Simulation summary

PBE predicts that Ni2Pd2GeSi3 (space group No. 6) (-2.4% equibiaxial strain in (010)) has a cell parameter a of 5.434 Å, a b lattice parameter of 3.508 Å, a unit-cell parameter c of 5.844 Å, a density of 7.262 g/cm3, a mean NN distance of 2.374 Å and a minimum first-shell distance around Si of 2.350 Å.
rVV10 gives Si3Sb4 (space group P63/m) (remark: doubtful: it includes the strain energy of another functional's geometry) a formation enthalpy of 0.4 eV/atom.